DFT results

r²SCAN run on (110)-oriented C₅Ta₂VW₂ surface (No. 139), 6.5 Å film finished: density of states within about 0.2 eV of the Fermi level = 0.525 states/eV per atom
PBEsol run on Fe5Rh (C2/m) finished: density of states within about 0.2 eV of the Fermi level = 0.880 states/eV per atom, spin polarisation near the Fermi level = 14.98 %, shear modulus (Hill average) = 89.63 GPa, Young's modulus (Hill average) = 232.7 GPa, largest spin moment on one atom = 2.599 μB, Poisson's ratio (Hill average) = 0.298
WC run on (110)-oriented MnP-type platinum silicide surface, 9.1 Å film finished: density of states within about 0.2 eV of the Fermi level = 0.328 states/eV per atom
LDA run on (110)-oriented Co₂MgNb surface (No. 123), 8.6 Å film finished: density of states within about 0.2 eV of the Fermi level = 0.627 states/eV per atom, largest spin moment on one atom = 0.000 μB
PBEsol run on (100)-oriented Ag₈In₃ surface (No. 12), 4.5 Å film finished: density of states within about 0.2 eV of the Fermi level = 0.429 states/eV per atom
WC run on Ba5ZnIn2, (010) film, about 7 Å thick (on the ordered crystal's own axes), with La for the outermost Ba finished: density of states within about 0.2 eV of the Fermi level = 1.373 states/eV per atom
BEEF-vdW run on (100)-oriented CoIr₃ surface (No. 44), 6.7 Å film finished: density of states within about 0.2 eV of the Fermi level = 1.593 states/eV per atom, spin polarisation near the Fermi level = -10.54 %, largest spin moment on one atom = 1.765 μB
HSE06 run on SbTeTi (No. 71) finished: density of states within about 0.2 eV of the Fermi level = 0.143 states/eV per atom
PBEsol run on Zr3Ag5 (P4/mmm), (110) surface, 7.1 Å film finished: density of states within about 0.2 eV of the Fermi level = 0.792 states/eV per atom
LDA run on Co₂Fe₃Mn (No. 65) finished: density of states within about 0.2 eV of the Fermi level = 0.929 states/eV per atom, spin polarisation near the Fermi level = 33.70 %, largest spin moment on one atom = 2.504 μB
PBEsol run on (101̄0)-oriented Ga₂InRhSc₄ surface (No. 166), 5.5 Å film (remark: doubtful: this method may have relaxed the cell to another structure than the given one) finished: density of states within about 0.2 eV of the Fermi level = 0.904 states/eV per atom
mBEEF run on TiRh6Al5 (Cmmm), (010) surface, 12.6 Å film finished: density of states within about 0.2 eV of the Fermi level = 0.381 states/eV per atom
PBEsol run on (101̄1)-oriented ordered W₀.₅Mo₀.₅Ru₃ surface (No. 164), 8.3 Å film finished: density of states within about 0.2 eV of the Fermi level = 1.103 states/eV per atom
r²SCAN run on Rh₂Ti, (010)-cut slab, about 8 Å thick, with Ir for the outermost Rh finished: density of states within about 0.2 eV of the Fermi level = 0.815 states/eV per atom
PBEsol+D3(BJ) run on BaBiIn₃, (100)-cut slab, about 7 Å thick, with Al for the outermost In (remark: doubtful) finished: density of states within about 0.2 eV of the Fermi level = 0.715 states/eV per atom
OFR2 run on Pt₂Ta (No. 63) finished: density of states within about 0.2 eV of the Fermi level = 0.383 states/eV per atom